Calculated properties

## monoclinic ordered AgInSe₁.₅S₀.₅ (space group Pm, #6)
LAK results
remark: doubtful: it includes the strain energy of another functional's geometry
alloy formation enthalpy from the Pmn21 parent compounds AgInS₂ and AgInSe₂: -2.537 meV/atom